Calculated properties

Q: What does r2SCAN give for Au8GaSb2 (C2/m, no. 12)?
A: The interband ε_2 at 0.5 eV is 103, the interband ε_2 at 0.75 eV is 62, the interband ε_2 at 1 eV is 52, the interband ε_2 at 1.25 eV is 44, the interband ε_2 at 1.5 eV is 34 and the interband ε_2 at 2 eV is 20.

Q: What does r2SCAN give for Ta3Au4 (I4/mmm)?
A: The interband ε_2 at 0.5 eV is 52, the interband ε_2 at 0.75 eV is 39, the interband ε_2 at 1 eV is 34, the interband ε_2 at 1.25 eV is 33, the interband ε_2 at 1.5 eV is 25 and the interband ε_2 at 2 eV is 20.